First-principles data

r2SCAN predicts that Sr4Al5 [P63/mmc] has a D(EF) of 0.50 per eV per atom.
r2SCAN predicts that HfMn4B2 [Cmmm] has a modulus of elasticity in shear of 126 GPa, a tensile modulus of 297 GPa, a Poisson ratio of 0.18, a D_calc of 8.72 g/cm³, a bulk modulus (K) of 155 GPa and an elastic anisotropy index Aᵁ of 0.59.
r2SCAN+rVV10 gives Rb2MgPa2Te6 [C2/m] a DOS effective mass md* of the conduction band of 5.5 m0, a 300 K effective density of conduction-band states NC of 3.2e+20 per cm³, a spacing of the two lowest conduction bands in the spin channel of the CBM of 0.02 eV, a valence-band density-of-states effective mass of 28 m0, a VB effective density of states at 300 K of 3.8e+21 per cm³ and an energy offset ΔE to the next same-spin valence band of 1.08 eV.
r2SCAN+rVV10 gives TlEuCl3 [Cmcm] an on-site magnetic moment m_Eu of 6.84 Bohr magnetons.